{"compound": "Rh₂CaSi₂", "space_group": "I4/mmm", "method": "DFT (PBEsol)", "B_0 [GPa]": 135}
{"compound": "Pd₂Cu₂O₃", "space_group": "I4₁/amd", "method": "r²SCAN+U", "B_0 [GPa]": 145}